When ordered Ta₀.₅Nb₀.₅SeCl [Pmn2₁, no. 31] is calculated with r2SCAN, the electron effective mass in the lightest direction is 0.80 m_0, the maximum directional electron effective mass is 1.04 m_0, the electron DOS mass is 2.34 m_0, the energy separation to the next conduction band at the CBM is 0.12 eV, the minimum interband spacing to the next-higher band over near-edge electron states is 0.00 eV and the minimum eigenvalue of the hole effective-mass tensor is 0.57 m_0.
We ran r2SCAN+rVV10 on Ag₂Cd₅In₄Se₁₂ [P2₁, no. 4] and found that its electron effective mass in the lightest direction is 0.12 m_0, its maximum directional electron effective mass is 0.12 m_0, its electron DOS mass is 0.11 m_0, its energy separation to the next conduction band at the CBM is 1.24 eV, its minimum interband spacing to the next-higher band over near-edge electron states is 1.08 eV and its splitting between the spin-up and spin-down conduction band minima is 0.00 eV.
When BaYCuTe3 [Cmcm] is calculated with a calculation of effective masses (r2SCAN on HSE06's structure, without spin-orbit coupling), the electron effective mass in the lightest direction is 0.30 m_0, the maximum directional electron effective mass is 0.84 m_0, the electron DOS mass is 0.59 m_0, the energy separation to the next conduction band at the CBM is 0.65 eV, the minimum interband spacing to the next-higher band over near-edge electron states is 0.37 eV and the direction-averaged hole mass is 0.52 m_0.
When LuCuS₂ [P3m1, no. 156] is calculated with r2SCAN, the electron effective mass in the lightest direction is 0.559 m_0, the maximum directional electron effective mass is 2.334 m_0, the electron DOS mass is 2.225 m_0, the energy separation to the next conduction band at the CBM is 2.20 eV, the minimum eigenvalue of the hole effective-mass tensor is 0.61 m_0 and the maximum eigenvalue of the hole effective-mass tensor is 1.15 m_0.
We ran r2SCAN on Si2PH [Pnma] and found that its electron effective mass in the lightest direction is 0.37 m_0, its maximum directional electron effective mass is 5.30 m_0, its electron DOS mass is 1.78 m_0, its energy separation to the next conduction band at the CBM is 0.10 eV, its minimum interband spacing to the next-higher band over near-edge electron states is 0.00 eV and its minimum eigenvalue of the hole effective-mass tensor is 0.84 m_0.
We ran r2SCAN on Sr₂CdAs₂ [Cmc2₁, no. 36] and found that its electron effective mass in the lightest direction is 0.13 m_0, its maximum directional electron effective mass is 0.17 m_0, its electron DOS mass is 0.14 m_0, its energy separation to the next conduction band at the CBM is 0.96 eV, its minimum interband spacing to the next-higher band over near-edge electron states is 0.85 eV and its minimum eigenvalue of the hole effective-mass tensor is 0.22 m_0.
We ran r2SCAN+rVV10 on LiBiOS [P4/nmm, no. 129] and found that its electron effective mass in the lightest direction is 0.14 m_0, its maximum directional electron effective mass is 5.01 m_0, its electron DOS mass is 1.04 m_0, its energy separation to the next conduction band at the CBM is 0.04 eV, its minimum interband spacing to the next-higher band over near-edge electron states is 0.00 eV and its minimum eigenvalue of the hole effective-mass tensor is 0.10 m_0.
We ran r2SCAN+rVV10 on BiPtNbO₅ [Pm, no. 6] and found that its electron effective mass in the lightest direction is 0.30 m_0, its maximum directional electron effective mass is 10.3 m_0, its electron DOS mass is 1.83 m_0, its energy separation to the next conduction band at the CBM is 0.14 eV, its minimum interband spacing to the next-higher band over near-edge electron states is 0.07 eV and its minimum eigenvalue of the hole effective-mass tensor is 0.52 m_0.
We ran PBE on NaBiO₂ [C2/c, no. 15] and found that its electron effective mass in the lightest direction is 0.306 m_0, its maximum directional electron effective mass is 1.093 m_0, its electron DOS mass is 0.504 m_0, its energy separation to the next conduction band at the CBM is 1.37 eV, its minimum eigenvalue of the hole effective-mass tensor is 0.435 m_0 and its maximum eigenvalue of the hole effective-mass tensor is 2.721 m_0.
We ran r2SCAN on niobium oxide dibromide [C2, no. 5] and found that its electron effective mass in the lightest direction is 0.46 m_0, its maximum directional electron effective mass is 9.98 m_0, its electron DOS mass is 1.63 m_0, its energy separation to the next conduction band at the CBM is 0.61 eV, its minimum interband spacing to the next-higher band over near-edge electron states is 0.28 eV and its minimum eigenvalue of the hole effective-mass tensor is 5.95 m_0.
We ran r2SCAN on BaCd₂As₂ [I4/mmm, no. 139] and found that its electron effective mass in the lightest direction is 0.22 m_0, its maximum directional electron effective mass is 1.52 m_0, its electron DOS mass is 0.40 m_0, its energy separation to the next conduction band at the CBM is 0.78 eV, its minimum interband spacing to the next-higher band over near-edge electron states is 0.77 eV and its minimum eigenvalue of the hole effective-mass tensor is 0.07 m_0.
We ran a calculation of effective masses (r2SCAN on PBE0's structure, without spin-orbit coupling) on silver niobate [R3̄, no. 148] and found that its electron effective mass in the lightest direction is 0.69 m_0, its maximum directional electron effective mass is 5.39 m_0, its electron DOS mass is 3.63 m_0, its energy separation to the next conduction band at the CBM is 0.99 eV, its minimum interband spacing to the next-higher band over near-edge electron states is 0.81 eV and its direction-averaged hole mass is 2.96 m_0.
When LiSrSb [P6̄m2, no. 187] is calculated with r2SCAN, the electron effective mass in the lightest direction is 0.51 m_0, the maximum directional electron effective mass is 0.847 m_0, the electron DOS mass is 1.492 m_0, the energy separation to the next conduction band at the CBM is 3.20 eV, the minimum eigenvalue of the hole effective-mass tensor is 0.317 m_0 and the maximum eigenvalue of the hole effective-mass tensor is 0.767 m_0.
When KPbLaSe3 [Cmcm] is calculated with r2SCAN, the electron effective mass in the lightest direction is 0.16 m_0, the electron DOS mass is 1.30 m_0, the energy separation to the next conduction band at the CBM is 0.00 eV, the minimum interband spacing to the next-higher band over near-edge electron states is 0.00 eV, the splitting between the spin-up and spin-down conduction band minima is 0.00 eV and the minimum eigenvalue of the hole effective-mass tensor is 0.19 m_0.
We ran r2SCAN on Th₂PON [Amm2, no. 38] and found that its electron effective mass in the lightest direction is 0.25 m_0, its maximum directional electron effective mass is 1.95 m_0, its electron DOS mass is 0.70 m_0, its energy separation to the next conduction band at the CBM is 0.84 eV, its minimum interband spacing to the next-higher band over near-edge electron states is 0.59 eV and its minimum eigenvalue of the hole effective-mass tensor is 0.24 m_0.
When SnS (orthorhombic, Pnma) is measured, the electron mass is 0.45 m_e (density-of-states) and the hole mass is 0.95 m_e (density-of-states). When SnS [P213] is calculated with r2SCAN, the electron effective mass in the lightest direction is 0.59 m_0, the maximum directional electron effective mass is 0.59 m_0, the electron DOS mass is 2.18 m_0, the energy separation to the next conduction band at the CBM is 0.12 eV, the minimum interband spacing to the next-higher band over near-edge electron states is 0.00 eV and the minimum eigenvalue of the hole effective-mass tensor is 0.89 m_0.
When CsLaGeTe₄ [P2₁, no. 4] is calculated with r2SCAN+rVV10, the electron effective mass in the lightest direction is 0.33 m_0, the maximum directional electron effective mass is 1.93 m_0, the electron DOS mass is 1.28 m_0, the energy separation to the next conduction band at the CBM is 0.69 eV, the minimum interband spacing to the next-higher band over near-edge electron states is 0.28 eV and the minimum eigenvalue of the hole effective-mass tensor is 0.24 m_0.
Experiment gives TlS (I4/mcm) an electron mass of 0.07 m_e (tetragonal) and a hole mass of 0.11 m_e (tetragonal, density-of-states). When thallium monosulfide [I4/mcm, no. 140] is calculated with PBE, the electron effective mass in the lightest direction is 0.27 m_0, the maximum directional electron effective mass is 0.40 m_0, the electron DOS mass is 0.86 m_0, the energy separation to the next conduction band at the CBM is 1.31 eV, the minimum interband spacing to the next-higher band over near-edge electron states is 1.06 eV and the minimum eigenvalue of the hole effective-mass tensor is 0.55 m_0.
We ran r2SCAN on ReAlSi [Cmcm, no. 63] and found that its electron effective mass in the lightest direction is 0.27 m_0, its maximum directional electron effective mass is 0.83 m_0, its electron DOS mass is 1.62 m_0, its energy separation to the next conduction band at the CBM is 1.47 eV, its minimum interband spacing to the next-higher band over near-edge electron states is 0.00 eV and its minimum eigenvalue of the hole effective-mass tensor is 0.21 m_0.